DFT results

Task: estimate the Boltzmann equation in r2SCAN result for monoclinic W2Sr3O9 (space group C2/c).
Answer: r2SCAN BTE coherent share of κ_lat at room temperature 38.93 %, r2SCAN anisotropy ratio (max/min) of the lattice thermal conductivity κ_L at room temperature 1.87, smallest principal value of the lattice thermal conductivity tensor at room temperature calculated with the r²SCAN functional 1.09 W m⁻¹ K⁻¹, mean phonon Γ/ω (r2SCAN, 300 K) 4.3 % and directionally averaged lattice thermal conductivity κ_L at room temperature from the r2SCAN phonon BTE 1.65 W m⁻¹ K⁻¹

Task: estimate the Boltzmann equation in r2SCAN result for wolframite TaInO4 (space group P2/c).
Answer: r2SCAN BTE coherent share of κ_lat at room temperature 3.00 %, highest-to-lowest directional ratio of lattice thermal conductivity κ_l at room temperature obtained by solving the BTE with r2SCAN force constants 1.68, worst-direction phonon thermal conductivity k_ph at room temperature (Boltzmann transport, r2SCAN) 9.54 W m⁻¹ K⁻¹, mean fractional phonon linewidth at room temperature from r²SCAN Boltzmann transport calculations 1.40 %, directionally averaged lattice thermal conductivity κ_L at room temperature from the r2SCAN phonon BTE 12.75 W m⁻¹ K⁻¹ and average lattice thermal conductivity at room temperature for a grain size of 20 nm (r2SCAN) 4.8 W m⁻¹ K⁻¹

Q: What does Boltzmann equation in r2SCAN+rVV10 give for triclinic Sb2OS2 (space group P-1)?
A: The r2SCAN BTE coherent share of κ_lat at room temperature is 11.00 %, the highest-to-lowest directional ratio of lattice thermal conductivity κ_l at room temperature obtained by solving the BTE with r2SCAN force constants is 4.77, the lattice thermal conductivity along the least conductive direction at room temperature (dispersion-corrected r2SCAN) is 0.90 W m⁻¹ K⁻¹, the mode-averaged phonon linewidth normalized by frequency at room temperature in r2SCAN with van der Waals corrections is 2.7 % and the directionally averaged lattice thermal conductivity κ_L at room temperature from the r2SCAN phonon BTE is 2.12 W m⁻¹ K⁻¹.

Q: What does Boltzmann equation in r2SCAN+rVV10 give for chalcopyrite GaAgS2?
A: The r2SCAN BTE coherent share of κ_lat at room temperature is 13.45 %, the highest-to-lowest directional ratio of lattice thermal conductivity κ_l at room temperature obtained by solving the BTE with r2SCAN force constants is 1.17, the worst-direction phonon thermal conductivity k_ph at room temperature (Boltzmann transport, r2SCAN) is 0.85 W m⁻¹ K⁻¹, the mean fractional phonon linewidth at room temperature from r²SCAN Boltzmann transport calculations is 3.51 % and the directionally averaged lattice thermal conductivity κ_L at room temperature from the r2SCAN phonon BTE is 0.94 W m⁻¹ K⁻¹.
Experiment gives GaAgS2 (I-42d) a thermal conductivity of 0.015 W/(cm K), or 1.5 W/(m K) (chalcopyrite).